Computed values

| formula | system | method | remark | result |
|---|---|---|---|---|
| gas-phase reaction CoCp(CO)2 + SiF(OSiH3)3 → CoF(CO)2 + Si(OSiH3)3(cyclo[CHCHCHCHCH]) | second reactant: a molecular model of a fluoride; surface modeled: silica | r²SCAN-D4//ωB97X-D3(BJ) | not checked against measurements; another of the model's groups binds in the highest saddle, which may lie too low | enthalpy of the transition state at 298 K relative to the separated reactants for step 2 of 2 on the triplet pathway 191.5 kJ/mol |
| gas-phase protolysis Co(EtCp)2 + HI → Co(EtCp)I + EtCpH | EtCpH: 1-ethylcyclopentadiene | r²SCAN-D4//ωB97X-D3(BJ) | the same calculation in ωB97M-V missed its lab check on activation energies | transition-state enthalpy at 298 K relative to the separated reactants, doublet path, step 2 of 2 14.4 kJ/mol |
| gas-phase ligand metathesis Rh(hfac)(CO)2 + AlCl3 → RhCl(CO)2 + Al(hfac)Cl2 | hfac: hexafluoroacetylacetonate | PBE0-D3(BJ)//ωB97X-D3(BJ) | not checked against measurements | enthalpy of the singlet transition state for step 1 of 2 relative to the separated reactants at 298 K -71.9 kJ/mol |
| homogeneous gas reaction in which RhCl3 oxidatively adds Si2H6 to afford Rh(SiH3)2Cl3 | - | PW6B95-D3(BJ)//ωB97X-D3(BJ) | the same calculation in ωB97M-V missed its lab check on activation energies; a ground state's spin is unsure; one step's saddle wasn't found in DFT | enthalpy of the transition state at 298 K relative to the separated reactants for step 2 of 2 on the triplet pathway -89.2 kJ/mol |